Computed values

[SevenNet-0 (machine-learned potential)] orthorhombic Hf2Ti2NbN5(010) surface in Imm2, no. 44, 8.8 Å thick layer: E_surf = 1.2 J m⁻²